compound, symmetry, theory, result, measured
Na4HgSb2, R-3m, r2SCAN meta-GGA, electronic permittivity 6.30, -
Hf2(CN2)N2, P-3m1, r2SCAN meta-GGA, "electronic permittivity 5.95; lowest optical vibration at Γ 116 cm⁻¹; highest vibration at Γ, with the longitudinal shift 2237 cm⁻¹; mean frequency of the polar vibrations 212 cm⁻¹", -
Rb2Be2Si2O7, Pnn2, r2SCAN meta-GGA, "electronic permittivity 2.40; lowest optical vibration at Γ 27 cm⁻¹; highest vibration at Γ, with the longitudinal shift 1195 cm⁻¹; mean frequency of the polar vibrations 109 cm⁻¹", -
AgSCN, C2/m, r2SCAN meta-GGA, electronic permittivity 3.88, -
R-Nb2O5, C2/m, r2SCAN meta-GGA, electronic permittivity 4.76, -
RbTaB2O6, Pmn2_1, r2SCAN meta-GGA, "electronic permittivity 3.09; lowest optical vibration -9 cm⁻¹; highest vibration at Γ, with the longitudinal shift 1539 cm⁻¹; largest principal refractive index 1.77; largest principal Born charge of Ta 8.28 e", -
thortveitite (scandium disilicate), C2/m, r2SCAN meta-GGA, electronic permittivity 3.33, -
rhombohedral BiAlO3, R3c, r2SCAN meta-GGA, "electronic permittivity 5.43; lowest optical vibration at Γ 76 cm⁻¹; highest vibration at Γ, with the longitudinal shift 743 cm⁻¹; mean frequency of the polar vibrations 122 cm⁻¹", -
TiSnO4, Pnc2, r2SCAN meta-GGA, "electronic permittivity 5.07; lowest optical vibration at Γ 155 cm⁻¹; highest vibration at Γ, with the longitudinal shift 812 cm⁻¹", -
Mg4BeSi10O25, Cc, r2SCAN meta-GGA, "electronic permittivity 2.30; lowest optical vibration at Γ 33 cm⁻¹; highest vibration at Γ, with the longitudinal shift 1269 cm⁻¹", -
YO(IO3), Pca21, r2SCAN meta-GGA, "electronic permittivity 4.23; lowest optical vibration at Γ 55 cm⁻¹; highest vibration at Γ, with the longitudinal shift 801 cm⁻¹; mean frequency of the polar vibrations 113 cm⁻¹; ions' part of the static permittivity 9.0", -
TiIrP, F-43m, r2SCAN meta-GGA, electronic permittivity 15.73, -
Bi(TeO3)F, P2_1/c, r2SCAN meta-GGA, electronic permittivity 4.57, -
BaLa2ZnO5, I4/mcm, DFT (PBEsol), "electronic permittivity 4.91; lowest optical vibration at Γ 65 cm⁻¹; highest vibration at Γ, with the longitudinal shift 622 cm⁻¹; mean frequency of the polar vibrations 143 cm⁻¹", -
ordered K0.5Li0.5NO3, P-4, r2SCAN meta-GGA, "electronic permittivity 2.06; lowest optical vibration at Γ 36 cm⁻¹; highest vibration at Γ, with the longitudinal shift 1516 cm⁻¹", -
Li2PdS2, Immm, r2SCAN meta-GGA, electronic permittivity 6.73, -
ordered Cs0.5Rb0.5O, C2/c, r2SCAN meta-GGA, "electronic permittivity 2.83; lowest optical vibration at Γ 43 cm⁻¹; highest vibration at Γ, with the longitudinal shift 823 cm⁻¹", -
RbBr2, C2/m, r2SCAN meta-GGA, electronic permittivity 3.39, -
Zn2(NO3)Cl3, C2, r2SCAN meta-GGA, electronic permittivity 2.69, -
Al4SnS4, Pa-3, r2SCAN meta-GGA, "electronic permittivity 6.31; lowest optical vibration at Γ 70 cm⁻¹; highest vibration at Γ, with the longitudinal shift 462 cm⁻¹; polar coupling factor 1/ε∞ − 1/ε0 0.0484", -
ReAsO6, R-3, r2SCAN meta-GGA, "electronic permittivity 7.14; lowest optical vibration 179 cm⁻¹; highest vibration at Γ, with the longitudinal shift 982 cm⁻¹; width of negative permittivity between 770 and 1250 cm⁻¹ 127 cm⁻¹", -
rubidium hexafluorotantalate (RbTaF6), R-3, r2SCAN meta-GGA, "electronic permittivity 2.13; lowest optical vibration at Γ 74 cm⁻¹; highest vibration at Γ, with the longitudinal shift 686 cm⁻¹", -
sodium bismuth sulfide (NaBiS2), R-3m, r2SCAN meta-GGA, "electronic permittivity 7.62; lowest optical vibration 78 cm⁻¹; highest vibration at Γ, with the longitudinal shift 276 cm⁻¹; frequency of Na in step with its own copies 144 cm⁻¹", -
petedunnite (CaZnSi2O6), C2/c, r2SCAN meta-GGA, electronic permittivity 3.07, -
bismuth bromide (BiBr3), P2_1/c, r2SCAN meta-GGA, electronic permittivity 4.97, -
KZn4Sb3O12, R3, r2SCAN meta-GGA, "electronic permittivity 3.74; lowest optical vibration at Γ 76 cm⁻¹; highest vibration at Γ, with the longitudinal shift 722 cm⁻¹; mean frequency of the polar vibrations 191 cm⁻¹", -
NaAgBr2, Pmmn, r2SCAN meta-GGA, "electronic permittivity 3.18; lowest optical vibration at Γ 11 cm⁻¹; highest vibration at Γ, with the longitudinal shift 196 cm⁻¹; mean frequency of the polar vibrations 59 cm⁻¹", -
FeSeS, Pmn2_1, r2SCAN meta-GGA, "electronic permittivity 16.91; lowest optical vibration at Γ 167 cm⁻¹; highest vibration at Γ, with the longitudinal shift 409 cm⁻¹; mean frequency of the polar vibrations 313 cm⁻¹", -
Cs2AlBS4, C2, r2SCAN meta-GGA, electronic permittivity 3.49, -
Li3ClF6, Cm, HSE06 hybrid DFT, "electronic permittivity 2.16; lowest optical vibration at Γ -57 cm⁻¹; highest vibration at Γ, with the longitudinal shift 761 cm⁻¹", -
vanadium pentoxide (V2O5), Pna2_1, r2SCAN meta-GGA, "electronic permittivity 5.30; lowest optical vibration at Γ 46 cm⁻¹; highest vibration at Γ, with the longitudinal shift 1047 cm⁻¹; mean frequency of the polar vibrations 134 cm⁻¹", V2O5 (Pmmn): electronic permittivity = 4
sodium bismuth titanate (NaBiTi2O6), R-3, r2SCAN meta-GGA, "electronic permittivity 6.58; lowest optical vibration -104 cm⁻¹; highest vibration at Γ, with the longitudinal shift 839 cm⁻¹; largest principal refractive index 2.61; largest principal Born charge of Ti 9.05 e", -